We ran HSE06 on r²SCAN geometries on an O atom (bonded to 2 In and 1 Zn; 2.77 Å from the defect) at an O vacancy holding two H (charge 0; as two H on metals; the missing O was bonded to 2 In and 1 Ga; nearest metals Ga at 1.7 Å, In at 2.0 Å, In at 2.4 Å, Ga at 3.3 Å and Zn at 3.8 Å) in amorphous InGaZnO4 of low density (4.75 g/cm³) (remark: such values missed their lab check; a learned potential made the glass) and found that its ¹⁷O NMR quadrupolar coupling parameter C_Q is 4.60 MHz.